Calculations on the (110) surface of TiRu<sub>2</sub>Al (P4/mmm) (film thickness 4.3 Å) with PBEsol (remark: doubtful) yield a density of states within about 0.2 eV of the Fermi level of 1.270 states/eV per atom.
With PBEsol, we obtain for the (11-20) surface of TiTaSi<sub>2</sub> (P-6m2) (film thickness 7.3 Å) a density of states within about 0.2 eV of the Fermi level of 0.774 states/eV per atom.
With PBEsol, we obtain for the (11-20) surface of TiRh (P-6m2) (film thickness 7.1 Å) a density of states within about 0.2 eV of the Fermi level of 1.508 states/eV per atom.
With PBE, we obtain for the (100) surface of NbMoAs<sub>2</sub> (Imm2) (film thickness 6.7 Å) a density of states within about 0.2 eV of the Fermi level of 0.877 states/eV per atom.
Calculations on CdCuSe<sub>2</sub> (R3m) with PBEsol yield a density of states within about 0.2 eV of the Fermi level of 0.551 states/eV per atom and a mean Fermi velocity of 4.188 10⁵ m/s.
With r²SCAN, we obtain for the (001) surface of MnP-type NiSi (Pnma) (film thickness 11.2 Å) a density of states within about 0.2 eV of the Fermi level of 0.365 states/eV per atom.
With PBEsol, we obtain for the (010) surface of TaNbAl<sub>6</sub> (C2/m) (film thickness 9.6 Å) a density of states within about 0.2 eV of the Fermi level of 0.447 states/eV per atom.
Calculations on the (110) surface of VW<sub>2</sub>Si<sub>6</sub> (Immm) (film thickness 8.8 Å) with PBE yield a density of states within about 0.2 eV of the Fermi level of 0.546 states/eV per atom.
Calculations on a film, in (101) orientation, of Th<sub>2</sub>Cu (thickness t ≈ 9 Å) with r²SCAN yield a density of states within about 0.2 eV of the Fermi level of 1.240 states/eV per atom.
With PBE, we obtain for the (100) surface of RbNiFeAs<sub>2</sub> (I-4m2) (film thickness 3.8 Å) (remark: doubtful) a density of states within about 0.2 eV of the Fermi level of 0.931 states/eV per atom.
With LDA, we obtain for the (10-10) surface of ZrS (P63/mmc) (11.6 Å film) a density of states within about 0.2 eV of the Fermi level of 0.533 states/eV per atom.
Calculations on the (10-11) surface of Ta<sub>2</sub>VN<sub>3</sub> (P-62m) (film thickness 9.6 Å) with r²SCAN yield a density of states within about 0.2 eV of the Fermi level of 0.360 states/eV per atom.
Calculations on the (001) surface of bcc Fe (Im-3m) (film thickness 9.9 Å) with PBE yield a density of states within about 0.2 eV of the Fermi level of 1.164 states/eV per atom, a spin polarisation near the Fermi level of -13.08 % and a largest spin moment on one atom of 2.941 μB.
With PBE, we obtain for PbSiGe<sub>2</sub> (Pmn2<sub>1</sub>) a density of states within about 0.2 eV of the Fermi level of 0.102 states/eV per atom.
With r²SCAN, we obtain for the (110) surface of fluorite-type CoSi<sub>2</sub> (film thickness 9.4 Å) a density of states within about 0.2 eV of the Fermi level of 0.512 states/eV per atom.
With PBE, we obtain for the (001) surface of β-MnB (film thickness 8.1 Å) a density of states within about 0.2 eV of the Fermi level of 0.633 states/eV per atom, a spin polarisation near the Fermi level of 30.54 % and a largest spin moment on one atom of 2.262 μB.